formula & space group & case & method & result \\
\hline
AgMn2Nb3 & #123 & - & WC & DOS within ~0.4 eV of EF 0.788 states/eV per atom \\
B3N2Sb & #115 & - & HSE06 & DOS within ~0.4 eV of EF 0.140 states/eV per atom \\
Hf6C & P-31m & - & r2SCAN & DOS within ~0.4 eV of EF 0.698 states/eV per atom \\
Ga3NiCo2 & #123 & - & HSE06 & DOS within ~0.4 eV of EF 0.225 states/eV per atom \\
MnP-type iridium monosilicide & #62 & - & OFR2 & DOS within ~0.4 eV of EF 0.433 states/eV per atom \\
B2 ScRu & Pm-3m & - & r2SCAN & DOS within ~0.4 eV of EF 0.859 states/eV per atom; Γ-point frequency of the computational cell's topmost phonon branch 259.4 1/cm \\
Mg7Ca & #187 & - & LDA & DOS within ~0.4 eV of EF 0.503 states/eV per atom \\
LaNiPdAs2 & F222 & - & MS-PBEl & DOS within ~0.4 eV of EF 0.446 states/eV per atom \\
CoSiP2 & #5 & - & HSE06 & DOS within ~0.4 eV of EF 0.339 states/eV per atom \\
TaGe & #43 & - & LDA & DOS within ~0.4 eV of EF 0.806 states/eV per atom \\
Sn5GeSi3C3 & Cm & +2% biaxial strain in the (010) plane & PBEsol & DOS within ~0.4 eV of EF 0.153 states/eV per atom; E_strain 9.028 meV atom⁻¹; average in-plane stress (tensile positive) 3.419 GPa \\
Zr5TiSn2 & I4/mmm & - & HSE06 & DOS within ~0.4 eV of EF 0.912 states/eV per atom \\
InAgSc & #6 & - & LDA & DOS within ~0.4 eV of EF 0.719 states/eV per atom \\
Ru2YGeP & #107 & - & SOGGA & DOS within ~0.4 eV of EF 0.395 states/eV per atom \\
ordered TaSnS3.5Se0.5 & #156 & under uniaxial strain of -0.75% in the [11-20] direction & r²SCAN+SOC & DOS within ~0.4 eV of EF 0.299 states/eV per atom \\
Al3Pd2Ru & #123 & - & PBEsol & DOS within ~0.4 eV of EF 0.306 states/eV per atom; Γ-point frequency of the computational cell's topmost phonon branch 396.1 1/cm \\
germanium phosphide & #12 & - & HSE06+D3(BJ) & DOS within ~0.4 eV of EF 0.033 states/eV per atom; Γ-point frequency of the computational cell's topmost phonon branch 398.3 1/cm \\
NbO2 & R3m & - & LDA & DOS within ~0.4 eV of EF 0.607 states/eV per atom \\
In5Al2As4Bi3 & R3m & - & r²SCAN+D3(BJ) & DOS within ~0.4 eV of EF 0.067 states/eV per atom \\
W2LaGe2C & #123 & - & r2SCAN & DOS within ~0.4 eV of EF 0.411 states/eV per atom; Γ-point frequency of the computational cell's topmost phonon branch 724.9 1/cm \\
1T-titanium disulfide & - & - & LDA & DOS within ~0.4 eV of EF 0.273 states/eV per atom; Γ-point frequency of the computational cell's topmost phonon branch 394.4 1/cm \\
Cr3NbC4 & #221 & - & AM05 & DOS within ~0.4 eV of EF 0.866 states/eV per atom; spin polarization around the Fermi energy 47.34 %; largest atomic spin magnetic moment 1.394 Bohr magnetons \\
Al3Ni2Nb & #123 & - & r2SCAN & DOS within ~0.4 eV of EF 0.413 states/eV per atom \\
Al3RuW2 & #194 & - & MS1 & DOS within ~0.4 eV of EF 0.467 states/eV per atom \\